DFT results

HSEsol predicts that the (100) surface plane of Co-Pt compound Co2Pt [No. 12] (7.7 Å thin film) has an electronic density of states near the Fermi level (within about 0.2 eV) of 0.239 states/eV per atom, a degree of spin polarisation around EF of -7.96 % and a max. atomic spin moment ms of 2.332 μ_B.